Simulation summary

formula; space group; case; theory; remark; result
F-transfer step from adsorbed CFO to the Mo(110) surface, CFO* → CO* + F*; -; -; optB88-vdW//rev-vdW-DF2; not checked against measurements; reaction energy (each species adsorbed separately) -1.39 eV
Si(100)-(2×1), with one OH and one H on each dimer, and every OH on the same side of the row, then modified (OH replaced by F: 1.7 per nm²); -; recoil ejection of F from the surface, kick along the outward normal to the F atom, which has 1 F-Si bond to the surface and lies 0.66 Å below the highest atom, 1.18 nm² cell at 0 K; r2SCAN; -; "length of its F-Si bond to the surface (before the kick) 1.62 Å; Bader charge of the kicked F (before the kick) -0.86 e"
the reaction CH3CH(CH2)CH3* → CH3C(CH2)CH3* + H* on Al-terminated γ-TiAl(110); -; -; harmonic transition-state theory on optB88-vdW//rev-vdW-DF2; the same calculation in rev-vdW-DF2 missed its lab check on barriers; "log10 of the forward rate constant in s⁻¹ (200 °C) 4.1; log10 of the forward rate constant in s⁻¹ (300 °C) 5.6; log10 of the forward rate constant in s⁻¹ (400 °C) 6.7; log10 of the backward rate constant in s⁻¹ (300 °C, per site at unit coverages) 2.9"
reaction Cu(acac)2* → Cu(acac)* + acac* on Al-terminated θ-CuAl2(001) precovered with 21.9 Cu per nm²; -; 1.83 nm² cell, acac: acetylacetonate; RPBE//rev-vdW-DF2; "the barrier may be far too high, as the path may not begin at the reactant's lowest pose; the surface itself rearranges; counts from the reactant's rearranged layer; the layer is metastable; the top lies below the separated reactants or products"; energy of the transition state relative to the gas-phase reactant -0.90 eV
HfZrO4; Pc; Pt on Hf's site, net spin 0 μB at charge -2 and 1 μB at charge -3, in a metastable form at charge -3; r2SCAN; "one charge is never the lowest (negative U); the host also self-traps holes; such values missed their lab check"; emission width at 0 K (hole capture at charge -3) 0.59 eV
second intermediate in the aqueous cleavage of the Ge-H bond of Ge(GeH3)(OH)2-H (a cluster model of germanium) by F⁻; -; "3 further explicit waters, etchant at 1 mol/L, associative path; at this point: with the bond broken and a new group on the center"; B3LYP-D4/C-PCM; -; "Ge-H distance (bond to the leaving group) 3.523 Å; Ge-F distance (new bond) 1.803 Å; angle between the new bond and the bond to the leaving group 132 degrees"
F dopant at the O site of amorphous Ga-Zn-O with cation ratio Ga:Zn = 1:5; -; O site with Ga–O = 1.81 Å and Zn–O = 1.86, 1.92 Å before defect formation, EF = E_CBM, chemical potentials from ½F2 and ½O2; HSE06 (relaxed in HSE06); "a learned potential made the glass; not checked against measurements; one site in one model"; formation energy (charge +1) -0.66 eV
cubic boron phosphide; -; N in an interstitial position (N_{i}), q = +1, defect density 1×10²⁰ cm⁻³, without phonon-carrier scattering; HSE06 (partly with r2SCAN force constants) + T-matrix and Boltzmann transport; "the same calculation in r2SCAN missed its lab check on dopants that give free carriers; from a small supercell, whose images affect the defect strongly"; "lattice thermal conductivity at 200 K 325 W/(m K); lattice thermal conductivity at 400 K 151 W/(m K); lattice thermal conductivity at 600 K 107 W/(m K)"
gas-phase dissociative ionization e⁻ + GeMe2(CF3) → GeMe(CF3)⁺ + CH3 + 2 e⁻; -; -; B2GP-PLYP-D3(BJ)//ωB97X-D3(BJ); not checked against measurements; thermochemical threshold energy at 0 K 10.90 eV
clean TiN(100) versus amorphous SiO2 with a surface OH density of 4.1 per nm²; -; "initial uptake of bis(tert-butylimido)bis(dimethylamido)molybdenum after the inhibitor trimethoxy(propyl)silane (100 Pa; a layer with a one-molecule gap in each cell wherever it stays), p_precursor = 10 Pa"; transition-state theory on r2SCAN+rVV10 (no better than guessing on published processes); "this method missed its lab check on sticking probabilities; first steps on ideal surfaces, not a film's selectivity; one patch of a glass that a learned potential made; the slab has a lower form; this approach missed its lab check on selectivity; uptake on SiO2 may be too high; uptake on TiN(100) may be too high"; "log10 of the uptake rate on TiN(100) over that on SiO2 (250 °C) 0.0; log10 of the uptake rate on TiN(100) over that on SiO2 (350 °C) 0.0"
clean Ru(0001); -; "reaction Ru(chd)(CO)3 → Ru(chd)(CO)2* + CO* (Ru(chd)(CO)3 = tricarbonyl(1,3-cyclohexadiene)ruthenium) at a full inhibitor layer of trimethoxy(propyl)silane (bound by Si(nPr)(OMe)3 → SiC6H15O3* + ½ H2; 1.9 per nm²), less one molecule per cell,, surface cell area 1.57 nm², p = 10 Pa"; transition-state theory on optB88-vdW//r2SCAN+rVV10; "not checked against measurements; an unconfirmed saddle; with estimated vibrations"; "log10 of the net rate per site in s⁻¹, ignoring competing reactions (150 °C) 4.2; log10 of the net rate per site in s⁻¹, ignoring competing reactions (250 °C) 4.2; log10 of the net rate per site in s⁻¹, ignoring competing reactions (350 °C) 4.1"
InNi2Sc2; P4/mbm; r²SCAN geometry; r2SCAN; -; "product ρλ of resistivity and mean free path (constant mean free path, along a) 25.1 ×10⁻¹⁶ Ω m²; product ρλ of resistivity and mean free path (constant mean free path, along c) 11.1 ×10⁻¹⁶ Ω m²; product ρλ of resistivity and mean free path (constant mean free path, from the conductivity's mean over directions) 17.7 ×10⁻¹⁶ Ω m²"
amorphous HfO2 with 6.7 F per nm²; -; ligand transfer F* + AlH(CH3)2 → H* + AlF(CH3)2, which hands H to a top Hf atom (originally bonded to 5 F and 1 O), 1.19 nm² cell; transition-state theory on rev-vdW-DF2//r2SCAN+rVV10; "r2SCAN+rVV10 missed its lab check on barriers; a higher saddle may lie on the way; a lower path may exist; one patch of a glass that a learned potential made; the barrier may be largely the molecule's release from another site; the products lie above the transition state; the surface is metastable, as it has a lower form"; "log10 of the rate of crossing the barrier in s⁻¹ (from the gas at 1 Torr, per free site, 350 °C) 1.4; log10 of the rate constant of crossing the barrier in s⁻¹ (from the adsorbed state, 150 °C) -3.1; log10 of the rate constant of crossing the barrier in s⁻¹ (from the adsorbed state, 250 °C) -0.2; log10 of the rate constant of crossing the barrier in s⁻¹ (from the adsorbed state, 350 °C) 1.8"
SiON wet-etch step in which HF cleaves the Si-N bond of the model cluster Si(OSiH3)2(OH)-NHSiH3 in water; -; microsolvated by 3 extra waters, 1 mol/L etchant, associative route; ωB97M-V/C-PCM//B3LYP-D4; "this method missed its lab check; in ωB97M-V/SMD it lies below a neighboring minimum, so is no barrier from that side"; Gibbs energy of the second transition state relative to the separated reactants (H transfer, 25 °C) 51.7 kJ/mol
InGaZnO4 in the amorphous state; -; "O atom (bonded to 2 In and 2 Zn; 3.68 Å from the defect) at an O vacancy holding one H (charge +1; as H on metal; the missing O was bonded to 3 In and 1 Zn; nearest metals Zn at 1.8 Å, In at 2.2 Å, In at 2.3 Å, In at 2.5 Å and Zn at 3.0 Å)"; LAK on r2SCAN geometries; "such values missed their lab check; a learned potential made the glass"; quadrupole coupling C_Q of ¹⁷O -2.77 MHz
clean GaAs(001) with the β2(2×4) reconstruction; -; "reaction CBr4(g) → CBr3* + Br* (dissociative adsorption; CBr3 goes to the As atom and Br to the Ga atom) at a threefold atom at the trench's edge and the dimer atom that it bears (bare Ga and bare As), 2.55 nm² surface cell"; HSE06-D3(BJ)//r2SCAN+rVV10; not checked against measurements; "adsorption energy before reaction (negative if bound) -0.95 eV; reaction energy (from the separated reactants to the product) -2.86 eV"
(In, Cl) co-doped rutile TiO2 with 2 In replacing Ti and 2 Cl replacing O in 8 formula units; -; lowest arrangement found, stress-free, space group Imma, the ideal rutile cell's axes a ≤ b, single domain at 0 K and fixed strain; r2SCAN+rVV10 with PBEsol's Born charges and ε∞; "this method missed its lab check; undoped rutile TiO2 comes out much too soft"; "mean static permittivity 102; static permittivity along a 137; static permittivity along b 137; static permittivity along c 33.3"
a-GaZnO (Ga:Zn = 2:1); -; "Zn atom (bonded to 4 O; to 5 O without the defect; 2.58 Å from the defect) at an O vacancy holding one H (charge +1; as H on metal; the missing O was bonded to 2 Ga and 2 Zn; nearest metals Ga at 1.8 Å, Zn at 2.1 Å, Ga at 2.4 Å, Zn at 2.6 Å and Ga at 3.4 Å)"; r2SCAN; "such values missed their lab check; a learned potential made the glass"; "quadrupole coupling C_Q of ⁶⁷Zn -29.4 MHz; field-gradient asymmetry η 0.68"
amorphous multicomponent oxide with In, Ga and Zn cations in a mole ratio of 1:1:2; -; "interstitial H (charge 0; as H on metal; nearest metals Zn at 1.7 Å, Ga at 2.0 Å, Zn at 2.3 Å, Ga at 2.5 Å and Ga at 3.4 Å)"; LAK on r2SCAN geometries; "not checked against measurements; a learned potential made the glass; the structure isn't a minimum in HSE06; this form is never the stable one in HSE06"; "standard deviation of the whole ESR pattern from In, Ga and H hyperfine splittings 15.1 mT; standard deviation of the whole ESR pattern from In, Ga and H hyperfine splittings (without the nucleus that adds most) 6.6 mT; participation ratio of the spin (as a share of a cell of about 160 atoms) 0.040"
antiparallel PtS2 bilayer undergoing an interlayer translation from the AbC AcB to the AbC BaC registry; -; out-of-plane pressure of 1 GPa, stacking labeled bottom to top, anions in uppercase; rev-vdW-DF2; not checked against measurements; "lattice constant (fixed at the lone layer's) 3.547 Å; change in the electrostatic potential step (vacuum above minus below) -246.7 mV; switchable 2D polarization (half the magnitude of the change in the vertical dipole per area) 1.092 pC/m; 2D elastic constant C11 of one layer 86.3 N/m; 2D elastic constant C12 of one layer 23.8 N/m"
TiO2:Zn,Sb (α-PbO2 type, 1 Zn_Ti + 2 Sb_Ti per 8 f.u.); -; stress-free C2 structure, lowest-energy arrangement identified; r2SCAN+rVV10; "not checked against measurements; the α-PbO2-type cell's phonons weren't tested"; "mean bond length of Sb 1.984 Å; effective coordination number of Sb 6; mean bond length of Ti 1.939 Å; effective coordination number of Ti 5.4; mean bond length of Zn 2.066 Å; effective coordination number of Zn 5.6"
HfF(NH2)⁻ + F dissociation channel of electron attachment to an isolated HfF2(NH2) molecule; -; -; B2GP-PLYP-D3(BJ)//ωB97X-D3(BJ); not checked against measurements; thermochemical threshold energy at 0 K 6.35 eV
MeSO3H adsorbed on TiN(111), with a full layer of NH in the places of the next N; -; coverage 1.08 per nm², intact; r2SCAN+rVV10; "an idealized termination; at best metastable, as a reacted form is lower in r2SCAN+rVV10"; "net Bader charge on the adsorbate -0.08 e; work function change on adsorption 1.31 eV"
HfOF2 (amorphous); -; reaction HfCl3* + F* → Hf vacancy + HfFCl3(g) at a top Hf atom (originally bonded to 6 F), 1.39 nm² surface cell; HSE06-D3(BJ)//r2SCAN+rVV10; "not checked against measurements; one site of one small amorphous model"; desorption energy of the etch product 2.53 eV